monoclinic Mo2V7W2 [C2/m, #12], (100) surface plane, 5.4 Å thick layer by r2SCAN+SOC (remark: doubtful: it includes the strain energy of another functional's geometry) => surface energy 3.32 J/m²
tetragonal ordered ZnS0.25Te0.75 [I-42m, #121], (100) surface plane, 14.7 Å thick layer by r²SCAN => surface energy 0.72 J/m²
orthorhombic Al2Ru [Fddd, #70], (100) surface plane, 8.2 Å thick layer by r²SCAN => surface energy 2.60 J/m²
rhombohedral Pt3Rh [R-3m, #166], (11-20) surface plane, 8.2 Å thick layer by GGA-PBEsol => surface energy 2.44 J/m²
orthorhombic yttrium nickelate, (001) surface plane, 7.7 Å thick layer by LDA (remark: doubtful: it includes the strain energy of another functional's geometry) => surface energy 1.83 J/m²
cubic BaInSr [F-43m, #216], (110) surface plane, 8.6 Å thick layer by MACE-MPA-0 (machine-learned potential) => surface energy 0.32 J/m²
NbN [I41md], (110) surface, 7.1 Å film by LDA (remark: doubtful: it includes the strain energy of another functional's geometry) => surface energy 3.38 J/m²
rhombohedral hafnium(IV) nitride [R-3m, #166], (11-20) surface plane, 8.5 Å thick layer by r2SCAN+D3(BJ) => surface energy 2.68 J/m²
orthorhombic AgCoF4 [Cmmm, #65], (010) surface plane, 3.6 Å thick layer by HSE (remark: not the ground state) => surface energy 0.15 J/m²
orthorhombic Br3ClGeRb2 [Immm, #71], (100) surface plane, 5.2 Å thick layer by r²SCAN => surface energy 0.13 J/m²
tetragonal AsBiCa2 [P4/mmm, #123], (110) surface plane, 12.5 Å thick layer by HSE (remark: doubtful: it includes the strain energy of another functional's geometry) => surface energy 0.46 J/m²
TlInF3 [C2/m], (010) surface, 4.4 Å film by r²SCAN => surface energy 0.29 J/m²
tetragonal Pd4Te [P-421c, #114], (001) surface plane, 8.6 Å thick layer by vdW-DF2 (remark: doubtful: it includes the strain energy of another functional's geometry) => surface energy 0.57 J/m²
Ti5MoZn4 [P4/mmm], (110) surface, 4.5 Å film by GGA-PBEsol => surface energy 2.03 J/m²
tetragonal NNb2Zr [P4/nmm, #129], (100) surface plane, 9.8 Å thick layer by PET-MAD-S 1.6 (machine-learned potential) => surface energy 2.56 J/m²
MoRuAl [I4mm], (110) surface, 8.3 Å film by BEEF-vdW (remark: doubtful: it includes the strain energy of another functional's geometry) => surface energy 2.47 J/m²
SrPtIn [P213], (001) surface, 14.0 Å film by GGA-PBEsol => surface energy 0.82 J/m²
hexagonal AlCaPt [P-62m, #189], (10-10) surface plane, 5.9 Å thick layer by GGA-PBEsol => surface energy 1.09 J/m²
tetragonal Cl4KTl [I41/a, #88], (001) surface plane, 11.3 Å thick layer by GGA-PBEsol => surface energy 0.08 J/m²
monoclinic As2Rb3 [C2/c, #15], (110) surface plane, 18.9 Å thick layer by N12 (remark: doubtful: it includes the strain energy of another functional's geometry) => surface energy 0.16 J/m²
trigonal Au5In2Sb2 [P-3m1, #164], (10-10) surface plane, 14.2 Å thick layer by r²SCAN => surface energy 0.48 J/m²
tetragonal La2PdRh2 [P4/mbm, #127], (100) surface plane, 3.7 Å thick layer by r²SCAN => surface energy 1.06 J/m²
tetragonal Al5CuRh4 [P4/mmm, #123], (101) surface plane, 11.6 Å thick layer by optB88-vdW (remark: doubtful: it includes the strain energy of another functional's geometry) => surface energy 2.61 J/m²
monoclinic N4W3Zr3 [C2, #5], (100) surface plane, 15.7 Å thick layer by GGA-PBEsol => surface energy 2.21 J/m²
triclinic CuGd3O6 [P-1, #2], (110) surface plane, 5.9 Å thick layer by SevenNet-0+D3(BJ) (machine-learned potential) (remark: doubtful: the cells may differ in a second way, such as a distortion that only some of them made, so their differences needn't come from the stated change) => surface energy 1.04 J/m²
trigonal Ce2N2Se [P-3m1, #164], (10-11) surface plane, 12.1 Å thick layer by r²SCAN => surface energy 1.29 J/m²
rhombohedral As3Cd2KMg2 [R-3m, #166], (11-20) surface plane, 11.0 Å thick layer by GGA-PBEsol => surface energy 0.52 J/m²
rhombohedral CoNi5Pd [R3m, #160], (11-20) surface plane, 3.8 Å thick layer by PET-OMat-S (machine-learned potential) => surface energy 2.12 J/m²
orthorhombic CoNbP [Pnma, #62], (010) surface plane, 5.4 Å thick layer by HSE (remark: doubtful: it includes the strain energy of another functional's geometry) => surface energy 2.80 J/m²
orthorhombic Al5AuPtSr [Imm2, #44], (100) surface plane, 6.2 Å thick layer by r2SCAN+D3(BJ)-ATM => surface energy 1.34 J/m²
cubic NiPdSnZr [F-43m, #216], (110) surface plane, 6.8 Å thick layer by LDA (remark: doubtful: it includes the strain energy of another functional's geometry) => surface energy 1.67 J/m²
hexagonal AuSiY [P63mc, #186], (11-20) surface plane, 6.4 Å thick layer by GGA-PBEsol => surface energy 1.56 J/m²